First-principles data

ferroelectric o-phase (Pca21) Hf0.5Zr0.5O2 (001) layer between two grounded Mo (110) contacts, 8 cation planes thick, ordered alloy, bcc Mo strained to fit the film, abrupt single-domain model, polarization counted from cubic fluorite, with W in place of the metal of the electrode's first plane at its top interface, at the bottom electrode by PBEsol with a finer k-mesh on r2SCAN+rVV10 geometries (remark: the same calculation in r2SCAN+rVV10 missed its lab check; includes any change in the interface's bonding) => change in electron Schottky barrier height on polarization reversal (P away from minus toward the electrode) -0.04 eV